DFT results

Compound; Symmetry; Theory; Result
RhIrPt; Pmmn; r²SCAN; magnetic moment 0.00 μB per atom
La23EuCu23ZnBi32; P1; r2SCAN+rVV10; "shear modulus 47 GPa; Young's modulus 114 GPa"